Simulation summary

According to PBEsol, InGaNSb (P3m1) (-0.5% biaxial strain in the (0001) plane) has a density of states within about 0.2 eV of the Fermi level of 0.221 states/eV per atom, an energy relative to the unstrained cell of 0.477 meV/atom and a mean in-plane stress, positive in tension of -0.629 GPa.
According to r2SCAN, CsCl-type AlSc (-1.5% isotropic strain within the (001) plane) has a density of states within about 0.2 eV of the Fermi level of 0.379 states/eV per atom, a mean Fermi velocity of 4.925 10⁵ m/s, an energy relative to the unstrained cell of 1.911 meV/atom and a mean in-plane stress, positive in tension of -0.996 GPa.
At the vdW-DF-cx level, Nb4AsP3 (C2) (remark: doubtful) shows a density of states within about 0.2 eV of the Fermi level of 0.116 states/eV per atom.
At the LDA level, Se (selenium) (Pm3̄m, No. 221) shows a density of states within about 0.2 eV of the Fermi level of 0.475 states/eV per atom and a mean Fermi velocity of 16.38 10⁵ m/s.